Calculated properties

Formula; Space group; System; Theory; Remark; Formation energy relative to the most stable Zn site in the extreme Ni-rich limit, where a native defect has zero formation energy [eV]; Formation energy relative to the most stable Zn site in the extreme Si-rich limit, where a native defect has zero formation energy [eV]; Formation energy relative to the most stable Zn site, at the midpoint of the chemical potential range [eV]
NiSi; Pnma; Zn on Si's site; GGA-PBEsol; not checked against measurements; 0.00; 1.14; 0.00